[vdW-DF-cx] WNb₂S₂Te₄ in No. 156: density of states within about 0.2 eV of the Fermi energy = 0.950 states/eV per atom